DFT results

| Compound | Theory | Remark | Result |
|---|---|---|---|
| a-Ge0.21Te0.79 | r2SCAN+rVV10 | a learned potential made the glass | density 5.49 g cm⁻³ |
| amorphous Al77Si23 oxide | r2SCAN+rVV10 | a learned potential made the glass | density 2.957 g cm⁻³; modulus of elasticity 135.029 GPa; average cation coordination 4.509; average bond length d_avg 1.779 Å; E_form -3.136 eV/atom |
| amorphous Si29Ge11Te60 | r2SCAN+rVV10 | a learned potential made the glass | density 4.467 g cm⁻³; modulus of elasticity 18.956 GPa; mean coordination number 2.793; average bond length d_avg 2.550 Å; E_form 0.029 eV/atom |
| amorphous Zr92Ba8 oxide | r2SCAN+rVV10 | a learned potential made the glass | density 5.429 g cm⁻³; modulus of elasticity 119.804 GPa; average cation coordination 6.615; average bond length d_avg 2.202 Å; E_form -3.641 eV/atom |
| a-In0.13Ge0.37Se0.5 | r2SCAN+rVV10 | a learned potential made the glass | density 5.113 g cm⁻³; modulus of elasticity 33.288 GPa; mean coordination number 3.263; average bond length d_avg 2.578 Å; E_form -0.232 eV/atom |
| Fe0.76Zr0.11B0.13 amorphous alloy | r2SCAN | a learned potential made the glass | density 7.30 g cm⁻³ |
| amorphous Hf51Zr29Al20 oxide | r2SCAN+rVV10 | a learned potential made the glass | density 7.313 g cm⁻³; modulus of elasticity 144.012 GPa; average cation coordination 6.120; average bond length d_avg 2.073 Å; E_form -3.605 eV/atom |
| a-Ga0.26Ge0.25Se0.49 | r2SCAN+rVV10 | a learned potential made the glass | density 4.865 g cm⁻³; modulus of elasticity 42.596 GPa; mean coordination number 3.260; average bond length d_avg 2.478 Å; E_form -0.354 eV/atom |
| amorphous Ge32As29Se39 | r2SCAN+rVV10 | a learned potential made the glass | density 4.68 g cm⁻³ |
| Co0.78Zr0.11Si0.11 amorphous alloy | r2SCAN | a learned potential made the glass | density 8.08 g cm⁻³ |
| a-Al0.47Hf0.39Si0.14O1.77 | r2SCAN+rVV10 | a learned potential made the glass | density 5.95 g cm⁻³ |
| amorphous silicon lanthanum zirconium oxynitride (La/(Si+La+Zr) = 0.3, Zr/(Si+La+Zr) = 0.19, N/(N+O) = 0.35) | r2SCAN+rVV10 | a learned potential made the glass | density 4.60 g cm⁻³ |